First-principles data

| crystal | case | method | remark | energy relative to the polar Pca21 film [meV per formula unit] |
|---|---|---|---|---|
| polar orthorhombic (Pca21) HfO$_{2}$ | in-plane lattice fixed to the polar phase's (111) plane at 0% biaxial strain, most stable orientation of this phase | PBEsol | not checked against measurements | 0.0 |